Simulation summary

HSE06 run on Cs1 Te1 (Pbam, No. 55), substitutional Ba impurity at the Cs site (BaCs), doped with 6.25% barium finished: calculated largest eigenvalue gap in the neighborhood of the Fermi level = 1.067 eV, net spin magnetic moment per cell = 1 Bohr magnetons, max. atomic spin moment ms = 0.149 Bohr magnetons
PBEsol run on Co1 Hf1 Si1 (I4/mmm, No. 139), (100)-oriented surface, film 9.2 angstroms in thickness finished: N(E) within ~0.2 eV of EF = 0.793 states/eV per atom